{"formula": "luzonite Ga3AlAs4", "sg": "P-43m", "case": "Y on Al's site, an ordered alloy", "xc": "HSE06", "sole stable charge state [e]": 0.00}
{"formula": "ordered In0.25Al0.75As", "sg": "P-43m", "case": "Gd_In defect, atomically ordered alloy", "xc": "DD-RSH-CAM", "sole stable charge state [e]": 0.00}
{"formula": "rocksalt lead monosulfide", "case": "Ca_Pb defect", "xc": "r2SCAN+rVV10 with HSE06 band edges", "remark": "this method missed its lab check", "sole stable charge state [e]": 0.00}
{"formula": "greenockite (cadmium monosulfide)", "case": "Be_Cd defect", "xc": "HSE06", "sole stable charge state [e]": 0.00}
{"formula": "zinc-blende ZnSe", "sg": "F-43m", "case": "Be on Zn's site", "xc": "HSE06", "sole stable charge state [e]": 0.00}
{"formula": "zincblende aluminum monophosphide", "case": "Er_Al defect", "xc": "r2SCAN with HSE06 band edges", "remark": "a further charge may be stable", "sole stable charge state [e]": 0.00}
{"formula": "BiSbTe3", "sg": "P2/m", "case": "Y_Sb defect, atomically ordered alloy", "xc": "DD-RSH-CAM", "remark": "this method missed its lab check", "sole stable charge state [e]": 0.00}
{"formula": "ordered AlSb0.125As0.875", "sg": "F-43m", "case": "Ar_i defect, atomically ordered alloy", "xc": "DD-RSH-CAM", "remark": "a lower state may be missing; this method missed its lab check", "sole stable charge state [e]": 0.00}
{"formula": "ordered Ga0.5Al0.5Sb", "sg": "P-4m2", "case": "Er_Ga defect, atomically ordered alloy", "xc": "HSE06", "sole stable charge state [e]": 0.00}
{"formula": "ordered Mg0.125Zn0.875Se", "sg": "F-43m", "case": "S_Se defect, site 16e of an ordered alloy, neighbours 3×Zn and 1×Mg, ⟨d⟩ = 2.47 Å", "xc": "r2SCAN with HSE06 band edges", "sole stable charge state [e]": 0.00}
{"formula": "Ga7AlAs8", "sg": "F-43m", "case": "Y on Al's site, an ordered alloy", "xc": "HSE06", "sole stable charge state [e]": 0.00}